First-principles data

HSE06 hybrid DFT gives La2W in I4/mmm, #139 a heat of formation of 0.71 eV per atom.